| formula | symmetry | system | method | remark | result |
|---|---|---|---|---|---|
| LaTe | Fm-3m | on the lattice of LaSe | PBEsol | - | electronic density of states near the Fermi level (within about 0.2 eV) 0.471 states/eV per atom; mean Fermi speed 9.575 10⁵ m/s |
| SrY₂CoO₅ | Immm | +2.4% equibiaxial strain in (001), other strain components zero | PBEsol | - | electronic density of states near the Fermi level (within about 0.2 eV) 0.199 states/eV per atom; spin polarization near the Fermi level -49.41 %; energy relative to the unstrained structure 15.28 meV/atom; mean in-plane stress (negative in compression) 7.488 GPa |
| La₂PdAuSi₄ | Amm2 | - | PBEsol | - | electronic density of states near the Fermi level (within about 0.2 eV) 0.470 states/eV per atom |
| niobium | - | - | r2SCAN | - | electronic density of states near the Fermi level (within about 0.2 eV) 1.437 states/eV per atom; mean Fermi speed 5.870 10⁵ m/s |
| Cr₃Pb | Pm3̄n | - | LDA | doubtful | electronic density of states near the Fermi level (within about 0.2 eV) 0.945 states/eV per atom |
| MgLuIn₃Tl₃ | P4̄m2 | -0.5% (001) biaxial strain | PBEsol | - | electronic density of states near the Fermi level (within about 0.2 eV) 0.493 states/eV per atom; energy relative to the unstrained structure 0.056 meV/atom; mean in-plane stress (negative in compression) -0.276 GPa |
| MoZrS4 | Cmmm | at 1 GPa | PW91 | - | electronic density of states near the Fermi level (within about 0.2 eV) 0.767 states/eV per atom |
| Na₆ZnSn₂ | C2/m | -2.4% (010) biaxial strain | PBEsol | - | electronic density of states near the Fermi level (within about 0.2 eV) 0.089 states/eV per atom |
| TaTiS₂Te₂ | P6̄m2 | - | LDA | - | electronic density of states near the Fermi level (within about 0.2 eV) 0.759 states/eV per atom |
| Sn₄C₃Ge | P3m1 | under uniaxial strain of -1% in the [11̄00] direction | LDA | - | electronic density of states near the Fermi level (within about 0.2 eV) 0.238 states/eV per atom |
| La₂TiFeO₆ | R3̄ | +2% (0001) biaxial strain | PBEsol | - | electronic density of states near the Fermi level (within about 0.2 eV) 0.282 states/eV per atom; spin polarization near the Fermi level -100 %; maximum local spin moment 3.532 μB; energy relative to the unstrained structure 7.826 meV/atom; mean in-plane stress (negative in compression) 5.690 GPa |
| Ta₄WC₅ | I4/m | under uniaxial strain of +4.5% in the [001] direction | LDA (VWN) | - | electronic density of states near the Fermi level (within about 0.2 eV) 0.374 states/eV per atom |
| rhombohedral bismuth | - | - | r2SCAN | doubtful: the average over energy may be far from the value at the Fermi level itself, and can even change the other way | electronic density of states near the Fermi level (within about 0.2 eV) 0.060 states/eV per atom |
| WOsP4 | Cm | - | PBE | - | electronic density of states near the Fermi level (within about 0.2 eV) 0.165 states/eV per atom |
| Hf₃Co₃Ge₂Si | P6̄ | - | r2SCAN | - | electronic density of states near the Fermi level (within about 0.2 eV) 0.475 states/eV per atom; spin polarization near the Fermi level 16.48 % |
| Y₂IrNi | Fm3̄m | - | PBEsol | - | electronic density of states near the Fermi level (within about 0.2 eV) 0.547 states/eV per atom; mean Fermi speed 5.918 10⁵ m/s |
| Hf2TiNbSi4 | Pmmm | - | PBEsol | - | electronic density of states near the Fermi level (within about 0.2 eV) 0.557 states/eV per atom |
| TiVGe₂ | Pmm2 | - | PBEsol | - | electronic density of states near the Fermi level (within about 0.2 eV) 0.669 states/eV per atom; mean Fermi speed 3.910 10⁵ m/s |
| Na4SrCS | P-6m2 | - | optB88-vdW | doubtful | electronic density of states near the Fermi level (within about 0.2 eV) 0.181 states/eV per atom |
| VMoN₂ | P4/mmm | at a pressure of 6 GPa | LDA | - | electronic density of states near the Fermi level (within about 0.2 eV) 0.786 states/eV per atom |
| TiTaVSi₆ | P2 | - | revTPSS | - | electronic density of states near the Fermi level (within about 0.2 eV) 0.291 states/eV per atom |
| ZrNb₂N₃ | P3̄m1 | - | PBE | - | electronic density of states near the Fermi level (within about 0.2 eV) 0.423 states/eV per atom |
| Ag3Ni3Sn2 | R3m | - | PW91 | - | electronic density of states near the Fermi level (within about 0.2 eV) 0.587 states/eV per atom |
| Ti2NbAl5 | Pmm2 | -3% biaxial strain in the (100) plane | PBE | - | electronic density of states near the Fermi level (within about 0.2 eV) 0.474 states/eV per atom; energy relative to the unstrained structure 19.34 meV/atom; mean in-plane stress (negative in compression) -6.449 GPa |
| Be₂Sc | Fd3̄m | at a pressure of 9 GPa | LAK | doubtful | electronic density of states near the Fermi level (within about 0.2 eV) 0.365 states/eV per atom |
| Ca₂Ag₂CTe | P6̄m2 | cell parameters taken from Sr₂Ag₂CTe | PBEsol | doubtful | electronic density of states near the Fermi level (within about 0.2 eV) 0.043 states/eV per atom |
| MnFeCo3Ni3 | P-4m2 | +3.6% biaxial strain in the (001) plane, other dimensions held | LDA | - | electronic density of states near the Fermi level (within about 0.2 eV) 1.248 states/eV per atom; spin polarization near the Fermi level -3.64 %; maximum local spin moment 2.746 μB |
| aluminum diboride | P6/mmm | +0.75% (101̄0) biaxial strain | PBE | - | electronic density of states near the Fermi level (within about 0.2 eV) 0.126 states/eV per atom |
| NiCdPb₈ | C222 | - | r2SCAN | - | electronic density of states near the Fermi level (within about 0.2 eV) 0.501 states/eV per atom |
| Ba₂RuNbO₆ | P4/mmm | under uniaxial strain of +3% in the [110] direction | r2SCAN | - | electronic density of states near the Fermi level (within about 0.2 eV) 0.210 states/eV per atom; spin polarization near the Fermi level -72.65 %; maximum local spin moment 0.892 μB; energy relative to the unstrained structure 8.766 meV/atom; longitudinal stress in uniaxial tension (+) or compression (−) 7.227 GPa |
| IrNi3Si4 | Pm | - | r2SCAN | - | electronic density of states near the Fermi level (within about 0.2 eV) 0.250 states/eV per atom |
| SrFe₂PbO₆ | P4/mmm | at a pressure of 2 GPa | LDA | - | electronic density of states near the Fermi level (within about 0.2 eV) 0.336 states/eV per atom; spin polarization near the Fermi level -8.72 %; maximum local spin moment 2.478 μB |